Calculated properties

Calculations on MgTeO4 (Pbcn) with r2SCAN meta-GGA yield a distance to the next valence band of 0.00 eV. With r2SCAN meta-GGA, we obtain for Mg2 N1 Sb1 (R-3m, rhombohedral) a plasma frequency of 6.43 eV, a rms Fermi velocity of 16.6 ×10⁵ m/s, a resistivity times mean free path of 19.8 ×10⁻¹⁶ Ω m², a lowest plasma frequency of 0.35 eV, a highest plasma frequency of 7.88 eV and a resistivity times mean free path along best axis of 13.2 ×10⁻¹⁶ Ω m².